DFT results

crystal, theory, remark, Rh-P distance in the transition state (breaking bond) [Å], magnitude of the transition state's imaginary frequency (rigid slab) [cm-1], net Bader charge on the adsorbate in the transition state [e], zero-point correction to the forward barrier [eV]
RhCl(PF₃)₂* dissociation into RhCl(PF₃)* and PF₃* on Rh(100), rev-vdW-DF2, it probably has a faster way to split, 3.25, 25, -0.35, 0.00